[r2SCAN] Al substituting for Ti at the (113) twin boundary in C54 TiSi₂, 1.4 solute atoms per nm², with a the shortest axis and c the longest: shortest Al-Si contact = 2.52 Å, shortest Al-Ti contact = 3.11 Å, Bader-analysis charge state of the aluminum solute (negative = electrons gained) = 1.73 e, change in grain boundary normal expansion with respect to the clean boundary = 0.04 Å